{"compound": "tetragonal Ag2 As1 Mg2 P1", "space_group": "P4mm", "system": "m/n superlattice, m = 1, n = 1", "method": "r2SCAN0", "theoretical band gap [eV]": 0.90}
{"compound": "triclinic Br4 Cl4 Ti1 Zr1", "space_group": "P-1", "system": "m/n superlattice, m = 2, n = 2", "method": "SCAN0", "theoretical band gap [eV]": 4.20}
{"compound": "trigonal Al1 Sn1 Ti6", "space_group": "P-3m1", "system": "m/n superlattice, m = 2, n = 2", "method": "DFT-HSE06", "theoretical band gap [eV]": 0.00}
{"compound": "tetragonal B1 Pd2", "space_group": "I4/mcm", "method": "DFT-HSE06", "theoretical band gap [eV]": 0.00}
{"compound": "cubic Cd3 La1", "space_group": "Fm-3m", "method": "HISS", "theoretical band gap [eV]": 0.00}
{"compound": "hexagonal Cr1 Mg2 Mo1 N4", "space_group": "P-6m2", "system": "m/n superlattice, m = 1, n = 1", "method": "r2SCAN-L", "theoretical band gap [eV]": 0.00}
{"compound": "CuCNSe", "space_group": "R3m", "method": "DFT-HSE06", "theoretical band gap [eV]": 3.08}
{"compound": "CrIrCo", "space_group": "P21/m", "method": "DFT (LDA)", "theoretical band gap [eV]": 0.00}
{"compound": "ZrTaSiGe3", "space_group": "Pmm2", "system": "1 + 1 superlattice", "method": "DFT-HSE06", "theoretical band gap [eV]": 0.00}
{"compound": "monoclinic Au1 Ir3 Ni1", "space_group": "P2/m", "system": "m/n superlattice, m = 1, n = 1", "method": "MS0", "theoretical band gap [eV]": 0.00}
{"compound": "monoclinic C1 Ge4 Sn1", "space_group": "Cm", "method": "DFT-HSE06", "theoretical band gap [eV]": 0.00}
{"compound": "cubic Fe1 Li1 Nb1 Pb1", "space_group": "F-43m", "method": "DFT-HSE06", "theoretical band gap [eV]": 1.43}